DFT results

When gaseous NiCp(allyl) (name: (allyl)(cyclopentadienyl)nickel) is calculated with ωB97X-D3(BJ), the Ni partial atomic charge (Hirshfeld) is 0.10 e, the q_Hirshfeld(Cp) is -0.08 e and the Hirshfeld charge on the C3H5 (allyl) ligand is -0.02 e.

When gaseous NiF(OH) (name: fluoro(hydroxo)nickel) is calculated with ωB97X-D3(BJ), the Ni partial atomic charge (Hirshfeld) is 0.53 e, the F partial atomic charge (Hirshfeld) is -0.33 e, the total Hirshfeld charge on the hydroxido ligand is -0.20 e, the Hirshfeld spin density on Ni is 1.66, the Hirshfeld spin density on F is 0.12 and the Hirshfeld spin population of the OH ligand is 0.23.

When gaseous NiCpF⁻ (doublet, anion of: (cyclopentadienyl)fluoronickel) is calculated with ωB97X-D3(BJ), the Ni partial atomic charge (Hirshfeld) is 0.04 e, the q_Hirshfeld(Cp) is -0.58 e, the F partial atomic charge (Hirshfeld) is -0.46 e, the Hirshfeld spin density on Ni is 0.93, the Hirshfeld spin population on the Cp ligand is 0.04 and the Hirshfeld spin density on F is 0.03.

We ran ωB97X-D3(BJ) on gaseous Ni(CO)3(py)⁻ (doublet, anion of: tricarbonyl(pyridine)nickel) and found that its Ni partial atomic charge (Hirshfeld) is -0.06 e, its lowest Hirshfeld charge on any carbonyl ligand is -0.11 e, its maximum Hirshfeld ligand charge q_max(CO) is -0.10 e, its Hirshfeld charge on the pyridine ligand is -0.63 e, its Hirshfeld spin density on Ni is 0.03 and its minimum Hirshfeld spin population on a single CO ligand is -0.01.

We ran ωB97X-D3(BJ) on gaseous Ni(CO)(N2) (name: carbonyl(dinitrogen)nickel) and found that its Ni partial atomic charge (Hirshfeld) is -0.06 e, its charge on the carbonyl ligand from Hirshfeld population analysis is -0.03 e and its Hirshfeld charge on the dinitrogen ligand is 0.08 e.

We ran ωB97X-D3(BJ) on gaseous Ni(CO)(CNMe)⁻ (doublet, anion of: carbonyl(methyl isocyanide)nickel) and found that its Ni partial atomic charge (Hirshfeld) is -0.24 e, its charge on the carbonyl ligand from Hirshfeld population analysis is -0.32 e, its Hirshfeld charge on the methyl isocyanide ligand is -0.44 e, its Hirshfeld spin density on Ni is -0.01, its Hirshfeld ρ_s(CO ligand) is 0.32 and its Hirshfeld spin population on the methyl isocyanide ligand is 0.69.

We ran ωB97X-D3(BJ) on gaseous Ni(MeCp)F⁺ (doublet, cation of: fluoro(methylcyclopentadienyl)nickel) and found that its Ni partial atomic charge (Hirshfeld) is 0.47 e, its methylcyclopentadienyl ligand charge (Hirshfeld) is 0.79 e, its F partial atomic charge (Hirshfeld) is -0.26 e, its Hirshfeld spin density on Ni is 1.23, its Hirshfeld spin on the C₅H₄Me ligand is -0.38 and its Hirshfeld spin density on F is 0.15.

When gaseous Ni(CO)2(NMe3)⁺ (doublet, cation of: dicarbonyl(trimethylamine)nickel) is calculated with ωB97X-D3(BJ), the Ni partial atomic charge (Hirshfeld) is 0.20 e, the lowest Hirshfeld charge on any carbonyl ligand is 0.18 e, the maximum Hirshfeld ligand charge q_max(CO) is 0.20 e, the Hirshfeld charge on the trimethylamine ligand is 0.41 e, the Hirshfeld spin density on Ni is 0.90 and the minimum Hirshfeld spin population on a single CO ligand is 0.02.

When gaseous Ni(PF3)3⁻ (doublet, anion of: tris(trifluorophosphine)nickel) is calculated with ωB97X-D3(BJ), the Ni partial atomic charge (Hirshfeld) is -0.35 e, the Hirshfeld charge on each trifluorophosphine ligand is -0.22 e, the Hirshfeld spin density on Ni is 0.22 and the Hirshfeld spin population on each trifluorophosphine ligand is 0.26.

When gaseous Ni(CO)3(PF3) (name: tricarbonyl(trifluorophosphine)nickel) is calculated with ωB97X-D3(BJ), the Ni partial atomic charge (Hirshfeld) is -0.11 e, the Hirshfeld group charge per coordinated carbonyl is 0.02 e and the PF3 Hirshfeld charge is 0.06 e.

We ran ωB97X-D3(BJ) on gaseous NiCl2(NCMe) (name: (acetonitrile)dichloronickel) and found that its Ni partial atomic charge (Hirshfeld) is 0.36 e, its partial charge per Cl atom (Hirshfeld) is -0.31 e, its Hirshfeld charge on the acetonitrile ligand is 0.26 e, its Hirshfeld spin density on Ni is 1.69, its integrated spin density on each Cl atom (Hirshfeld partitioning) is 0.13 and its Hirshfeld spin population on the acetonitrile ligand is 0.05.

When gaseous Ni(NH2)⁻ (triplet, anion of: amidonickel) is calculated with ωB97X-D3(BJ) (remark: a ground state's spin is unsure), the Ni partial atomic charge (Hirshfeld) is -0.59 e, the net Hirshfeld charge on the amido (NH2) group is -0.41 e, the Hirshfeld spin density on Ni is 1.88 and the Hirshfeld ρ_spin(NH2) is 0.12.